First-principles data

PET-MAD-S 1.6 (machine-learned potential) run on TaNbV3 [Cm] finished: bulk modulus = 148 GPa
DFT-PBEsol run on Sc2CuAgSn2S6 [Cm] finished: bulk modulus = 42 GPa
PET-OMat-S (machine-learned potential) run on intermetallic Mn3CoNi2 [Pmmm] (remark: not the ground state) finished: bulk modulus = 51 GPa
MACE-MPA-0 (machine-learned potential) run on intermetallic TiRhAg2 [I4/mmm] finished: bulk modulus = 139 GPa
DFT-PBEsol run on Cs2KRhCl6 (cesium potassium rhodium chloride) [Fm-3m] finished: bulk modulus = 21 GPa
DFT-PBEsol run on Ca2Ni3Sn [R-3m] finished: bulk modulus = 91 GPa
revPBE0 run on SnGeTiO6 [P312] finished: bulk modulus = 223 GPa
PET-MAD-S 1.6 (machine-learned potential) run on CaMg2AsP [P-3m1], 2 + 2 superlattice finished: bulk modulus = 54 GPa
DFT-PBEsol run on ordered HgS0.8Se0.2 [I-4] finished: bulk modulus = 58 GPa
SevenNet-0+D3(BJ) (machine-learned potential) run on Li2CdSiS2Te2 [Fmm2] finished: bulk modulus = 32 GPa
HSE06+D3(BJ) run on I4Br3F [Imm2] finished: bulk modulus = 11 GPa
DFT-PBEsol run on MgNi2Al [P4/mmm] finished: bulk modulus = 122 GPa
DFT-PBEsol run on intermetallic Zr4AuIn3 [P4/mmm] finished: bulk modulus = 112 GPa
DFT-PBEsol run on NaLi3Be2S4 (sodium lithium beryllium sulfide) [Cm] finished: bulk modulus = 45 GPa
MACE-MPA-0 (machine-learned potential) run on In6As5N [P31m] finished: bulk modulus = 58 GPa
DFT-PBEsol run on intermetallic V4W [R-3m] finished: bulk modulus = 219 GPa